First-principles data

HSEsol gives Mo2LaSi2C (P4/mmm) a density of states within about 0.4 eV of the Fermi level of 0.340 states/eV per atom.

HSEsol+SOC gives Rb3OI(11-20) surface (P63/mmc) (7.7 Å thick layer) an ionization energy of 2.98 eV.